DFT results

pristine monoclinic HfO2(-111), surface Hf atom (bonded to 6 O, and to S of the adsorbate; 1.4 Å below the adsorbate-free surface's top heavy atom) beside intact adsorbed thiophene, coverage 0.76 × 10¹⁴ cm⁻²
functional: r2SCAN on r2SCAN+rVV10 geometries
Hf Bader charge (ground state): 2.61 e
Bader charge on Hf in the core-hole state, including the charge of the hole: 2.73 e